## La2STeH2 in P-3m1, trigonal
HSE results
lattice constant a: 4.133 Å
cell parameter along the c axis: 8.174 Å
theoretical density: 6.035 g/cm3
mean nearest-neighbour (NN) spacing: 2.635 Å
smallest first-neighbour distance of sulfur: 3.021 Å
maximum distance from S to its first-shell neighbors: 3.047 Å

## CmO2 in Fm-3m, cubic, -1% biaxial strain parallel to (111)
PBEsol+SOC results
remark: doubtful
near-Fermi-level density of states (DOS, window half-width ≈ 0.2 eV): 0.582 states/eV per atom

## NbMoSnC in P-3m1, trigonal
GGA-PBEsol results
remark: without LO-TO splitting
highest phonon wavenumber at q = 0 (without LO–TO splitting): 657 1/cm

## Co4Si in I4/m, spins 120° spiral
DFT-LDA results
highest spin magnetic moment among all atomic sites: 0.004 μ_B
total energy relative to the calculation initialised with parallel magnetic moments: 19.59 meV per Co atom

## CdHg2ZnTe4 in I-4, tetragonal, -1.6% biaxial strain parallel to (001)
HSE results
out-of-plane strain normal to (001): 1.976 %

## LiLa2AuO2S2 in P-4m2, tetragonal
PBEsol+D3 results
average volume per atom: 17.2 Å³/atom

## S2As2O9 in P21/c, at 0.5 GPa
r²SCAN+D3(BJ)+SOC results
hole effective mass (harmonic mean over directions): 2.385 m_e

## Cs2CeBr6 in P-3m1
SG4 results
average volume per atom: 37.9 Å³/atom

## Ga2TeSe4 in I4/m, tetragonal, uniaxial strain ε = +1% along [001]
HSE results
average Poisson strain: -0.310 %

## Cd4HgSe2Te3 in R3m, rhombohedral, at 4 gigapascals
HSE results
average volume per atom: 30.3 Å³/atom

## InScBi in P4/nmm, tetragonal
r²SCAN results
near-Fermi-level density of states (DOS, window half-width ≈ 0.2 eV): 0.813 states/eV per atom

## C10H14FeN4O12 in P-1, triclinic, at 4 gigapascals
mBJ results
highest spin magnetic moment among all atomic sites: 3.738 μ_B

## CrPd12 in Im-3, cubic
GGA-PBEsol results
remark: not the ground state
theoretical density: 11.48 g/cm3
mean nearest-neighbour (NN) spacing: 2.602 Å
lattice constant a: 7.271 Å
mean Cr-site bond distance (CN = 12): 2.602 Å

## Zr6C in P-31m, trigonal
MACE-MPA-0 (machine-learned potential) results
Hill shear modulus: 32.32 GPa
polycrystalline Young's modulus (Hill): 87.14 GPa
stiffness matrix element C11: 136.9 GPa
stiffness matrix element C12: 73.78 GPa
stiffness matrix element C13: 68.11 GPa
stiffness matrix element C33: 168.1 GPa

## Hf2OsIn in P4/mmm, tetragonal
SCAN results
remark: doubtful: it includes the strain energy of another functional's geometry
formation energy per atom: -0.53 eV per atom

## Sc3Cu2Li in P4/mmm, tetragonal
r²SCAN results
theoretical density: 4.014 g/cm3
mean nearest-neighbour (NN) spacing: 2.825 Å
lattice constant a: 3.262 Å
cell parameter along the c axis: 10.45 Å
mean Li-site bond distance (CN = 8): 3.095 Å

## CsBH2F2 in P-4m2, tetragonal, ordered, space group Pmm2, 0% unlike pairs
TASK results
calculated E_gap: 8.59 eV

## SrNiBr6 in R-3, rhombohedral
HSE results
calculated E_gap: 1.31 eV

## CsCl-type SrTe, at 2 gigapascals
r²SCAN results
hole effective mass (harmonic mean over directions): 0.266 m_e
median energy of optical excitations: 4.850 eV

## SnS2 in P6_3/mmc, hexagonal
MS-PBEl results
median energy of optical excitations: 5.019 eV

## Ba2CuInO3S in P4/nmm, tetragonal, shear strain of +4.5% between the [110] and [001] directions
HSE results
remark: doubtful: the cells may differ in a second way, such as a distortion that only some of them made, so their differences needn't come from the stated change
calculated min. direct gap: 1.700 eV

## Ba2Ag6In in P-3m1, trigonal
r²SCAN+D4+SOC results
average volume per atom: 24.6 Å³/atom

## Mn2Li5Ga in Pbam, orthorhombic
PET-OMat-S (machine-learned potential) results
Hill shear modulus: 14.50 GPa
polycrystalline Young's modulus (Hill): 36.84 GPa
νH: 0.270
polycrystalline longitudinal elastic wave velocity vl: 4.095 km/s
shear sound speed (polycrystalline): 2.297 km/s
Debye temperature ΘD from the average sound velocity: 300.9 K

## ScIrFeB2 in I-4m2, tetragonal
LDA (VWN) results
net magnetic moment μ: 0.32 μB per atom